Computed values

* Hf₄Ge₃C (No. 221): r2SCAN density 10.89 g cm⁻³, mean NN distance 2.620 Å, lattice constant a 5.240 Å, mean separation ⟨d⟩ between carbon and its 6 closest neighbors 2.620 Å, mean separation ⟨d⟩ between germanium and its 6 closest neighbors 2.620 Å
* Pt₃Si (No. 140): HISS calculated band gap 0.00 eV
* Au₅Ni (No. 123): EAM (force field) mean atomic volume 16.0 Å3/atom
* BaSnS₃ (No. 12): rMGGAC calculated band gap 1.48 eV